Simulation summary

crystal & case & method & remark & transition-state energy referenced to the reactants at infinite separation [eV] & barrier height measured from the adsorbed state [eV] & shift of the transition-state energy by the inhibitor, inhibited less uninhibited surface, each at its best site [eV] & ΔE_rxn (separated reactants → adsorbed products) [eV] & E(separated products) − E(separated reactants) [eV] \\
\hline
amorphous SiO2 film surface with an areal OH density of 4.1/nm² & reaction O-H* + MoCl5 → O-MoCl4* + HCl at a full inhibitor layer of CF3COOH (bound by CF3COOH + OH* → C2O2F3* + H2O; 3.4 per nm²), less one molecule per cell,, surface cell area 1.45 nm² & r²SCAN+rVV10 & not checked against measurements; one patch of a glass that a learned potential made; the slab has a lower form & 0.34 & 1.07 & 0.75 & 0.01 & -0.01 \\